DFT results

hexagonal GST-147, neutral Te self-interstitial (Te$_\text{i}$), 36-atom cell / HSE06@PBE / computed largest energy gap near the Fermi level: 0.472 eV / computed occupied-unoccupied gap: 0.472 eV; vs experiment: GeSb4Te7 (amorphous): optical gap 0.5 eV (film, optical transmission)
ScZr3Si4 in Imm2, (100) surface, 9.5 Å film / PET-MAD-S 1.6 (machine-learned potential) / surface energy: 2.3 J/m²
Sr$_{2}$HfSnO$_{6}$ in I4/m, No. 87, (100) surface plane, 11.5 Å film / r2SCAN / electron affinity (EA): 3.0 eV
monoclinic cobalt monogermanide / BLYP / electronic density of states near the Fermi level (within about 0.2 eV): 0.558 states/eV per atom
tin dioxide in Cmmm, No. 65, Bi-on-Sn substitution (BiSn) (site 2 of 2), under +1% of biaxial strain in the (110) plane, 1 in 8 / PBEsol / lattice parameter along the a axis: 6.826 Å / cell parameter along the b axis: 6.801 Å / lattice parameter c: 3.238 Å / average distance from the impurity site to the 6 nearest atoms: 2.179 Å / relative change in mean atomic volume: 1.527 %
B20 nickel monosilicide, (001) surface plane, 6.7 Å film / PBEsol / surface energy: 1.1 J/m²
α-tin monoxide, N-on-O substitution (NO), 12.5% N / rVV10 / electronic density of states near the Fermi level (within about 0.4 eV): 0.134 states/eV per atom
Ti3IrSi4 in Pm, Bi substituting for Si (site 4 of 4), 12.5% Bi / LDA / electronic density of states near the Fermi level (within about 0.4 eV): 0.600 states/eV per atom
HfZrN in Cmmm, No. 65, (010) surface plane, 11.5 Å film / PBE / surface energy: 2.1 J/m²
Hg$_{3}$S$_{2}$Te in P3m1, No. 156, (11$\bar{2}$0) surface plane, 6.6 Å film / HSE06 / computed smallest valence-to-conduction band gap at the same k-point: 1.549 eV
LiGdSe$_{2}$ in R$\bar{3}$m, No. 166, (11$\bar{2}$0) surface plane, 8.1 Å film / PBEsol / surface energy: 0.8 J/m²
TiCrC$_{2}$ in R$\bar{3}$m, No. 166, Ta-on-Ti substitution (TaTi), 1 in 7 / LDA / electronic density of states near the Fermi level (within about 0.4 eV): 0.536 states/eV per atom
NbWSe$_{4}$ in Pmn2$_{1}$, No. 31, sheet, 2 layers / LDA / WF: 5.8 eV
PbSnO$_{2}$ in R3m, No. 160, (11$\bar{2}$0) surface plane, 5.7 Å film / LDA / surface energy: 0.2 J/m²
NiAgIn$_{4}$ in I422, No. 97, (100) surface plane, 10.2 Å film / PBEsol (remark: doubtful: it includes the strain energy of another functional's geometry) / surface energy: 0.7 J/m²
Ga$_{2}$AsSb in P3m1, No. 156, (11$\bar{2}$0) surface plane, 6.3 Å film / PBE / electron affinity (EA): 4.5 eV